{"formula": "β-tin silicon", "case": "+1% (001) biaxial strain", "xc": "GGA-PBEsol", "lowest Γ-point phonon frequency excluding acoustic modes (imaginary reported as negative) [cm⁻¹]": 119.8}